compound & symmetry & system & method & remark & D(E) averaged from about 0.2 eV below to about 0.2 eV above E_F [states/eV per atom] \\
\hline
Au4Cu2Zn3(010) surface & C2/m & 5.7 Å thick & DFT-LDA & doubtful & 0.363 \\
Mg2PdAu8(110) surface & C2/m & 11.6 Å thick & DFT (PBEsol) & - & 0.311 \\
YNi2B2C & I4/mmm & - & DFT-LDA & - & 0.492 \\
YZn2Ga(10-10) surface & P6_3/mmc & 11.1 Å thick & HSE06 hybrid DFT & - & 0.270 \\